Simulation summary

HSE06 on r2SCAN geometries gives an O atom (bonded to 4 Ga at 1.89 to 2.12 Å) in amorphous In-Ga-Zn-O (In:Ga:Zn = 1:4:1) (defect-free, quenched sample 8) (remark: such values missed their lab check; a learned potential made the glass) a quadrupole coupling C_Q of ¹⁷O of 1.92 MHz.
HSE06 gives Mg substituting for Zr next to an O-site vacancy (Mg_{Zr}–V_{O}) in monoclinic ZrO2 (charge +1, spin 1/2, on the O site with 3 Zr at a mean 2.09 Å, about C1 symmetry, nucleus: Zr with 7 O at 2.09 to 2.34 Å, 3.9 Å from the atom with the most spin) (remark: this charge is never the stable one; the sign means little, as η is near 1) a quadrupole coupling eQVzz/h of ⁹¹Zr of -32.6 MHz and a field-gradient asymmetry η of 0.90.